With SevenNet-0 (machine-learned potential), we obtain for Cd3Hg3S2Se4 (P3m1) an atomic volume of 29.1 Å^3/atom.